First-principles data

Calculations on the etch step (*O)SiF3 + Cl(g) → *O• + SiClF3(g) (Cl• breaking the last Si-O back bond, from the Si side; once the site has reacted with 2 HF) on a-SiO2 with an areal fluorine density of 4.1×10¹⁴ cm⁻² (site with one Si atom initially bonded to three F (1.56, 1.57, 1.57 Å) and one O (1.60 Å), 1.45 nm² surface cell) with transition-state theory on RPBE//r²SCAN+rVV10 (remark: r2SCAN+rVV10 missed its lab check on barriers; one patch of a glass that a learned potential made; one site of one small amorphous model; semilocal DFT tends to lower or remove radicals' barriers; the surface is metastable, as it has a lower form; without the halogen atom's spin-orbit coupling) yield a log10(rate/s⁻¹) per free site, from the gas at 1 Torr and 25 °C of -19.3, a log10(rate/s⁻¹) per free site, from the gas at 1 Torr and 250 °C of -9.3 and a log10(rate/s⁻¹) per free site, from the gas at 1 Torr and 600 °C of -3.9.
Calculations on the reaction Si-H* + GeBr4 → Si-GeBr3* + HBr (ligand exchange on a hydrogen-ended surface) on Si(100)-(2×1):H (one H per dimer atom) (A_cell = 1.18 nm²) with transition-state theory on HSE06-D3(BJ)//r²SCAN+rVV10 with a ωB97M-V cluster correction (remark: not checked against measurements) yield a log10(r/s⁻¹) per free site from the gas at 1 Torr and 100 °C of -14.4, a log10(r/s⁻¹) per free site from the gas at 1 Torr and 200 °C of -11.0, a log10(r/s⁻¹) per free site from the gas at 1 Torr and 300 °C of -8.8, a log10(r/s⁻¹) per free site from the gas at 1 Torr and 400 °C of -7.1, a log10 k for the surface reaction of the adsorbed reactant (k in s⁻¹, 100 °C) of -9.3 and a log10 k for the surface reaction of the adsorbed reactant (k in s⁻¹, 200 °C) of -4.5.
Calculations on the etch step (*Ge)(*GeF)GeF2 + HCl(g) → (*Ge)GeClF2 + *GeHF (HCl breaking the Ge-Ge chain bond; once the site has reacted with 1 F2) on F-Ge(110) surface with each top Ge atom singly terminated (A_cell = 1.36 nm²) with transition-state theory on r²SCAN+rVV10 (remark: this method missed its lab check on barriers) yield a log10(r/s⁻¹) for barrier crossing per vacant site from the gas at 1 Torr and 25 °C of -12.8, a log10(r/s⁻¹) for barrier crossing per vacant site from the gas at 1 Torr and 250 °C of -5.8, a log10(r/s⁻¹) for barrier crossing per vacant site from the gas at 1 Torr and 600 °C of -2.0, a log₁₀ of the surface reaction rate constant k (s⁻¹) from the adsorbed state at 25 °C of -9.4, a log₁₀ of the surface reaction rate constant k (s⁻¹) from the adsorbed state at 250 °C of 0.1 and a log₁₀ of the surface reaction rate constant k (s⁻¹) from the adsorbed state at 600 °C of 5.1.